At the HSE06 level, CrPd₂Au₆ (space group C2/m) (remark: not the ground state; doubtful: it includes the strain energy of another functional's geometry) shows a formation energy from the elements of -0.15 eV/atom. According to r2SCAN+D3(BJ), NbTi₂SnS₈ (space group C2) has a formation energy from the elements of -1.20 eV/atom. According to HSE06, MgCd₂S₃ (space group P3̄m1) has a formation energy from the elements of -0.91 eV/atom. According to PBEsol, In3PAsSb (space group Pm) has a formation energy from the elements of -0.13 eV/atom. According to PBEsol, Ti₅NbCo₆ (space group Immm) has a formation energy from the elements of -0.37 eV/atom. According to PET-OMAD-S (machine-learned potential), Ag₂HgSI₂ (space group Cmc2₁) has a formation energy from the elements of -0.28 eV/atom. According to HSE06, RuRhAl₂ (space group Fm3̄m) (remark: doubtful: it includes the strain energy of another functional's geometry) has a formation energy from the elements of -1.17 eV/atom. At the revTPSS level, Rb₂SrZn₂SeS₃ (space group Cm) (remark: doubtful: it includes the strain energy of another functional's geometry) shows a formation energy from the elements of -1.26 eV/atom. According to SevenNet-l3i5 (machine-learned potential), ordered RbInSe₀.₅S₁.₅ (space group Pm) has a formation energy from the elements of -0.86 eV/atom. According to r2SCAN, Na₃SmBr₆ (space group R3̄) (remark: doubtful: it includes the strain energy of another functional's geometry) has a formation energy from the elements of -1.98 eV/atom. According to rVV10, HfTaSe₂Te₂ (space group Cm) has a formation energy from the elements of -0.72 eV/atom. According to r2SCAN, MgZrCo (space group Cmcm) has a formation energy from the elements of -0.13 eV/atom.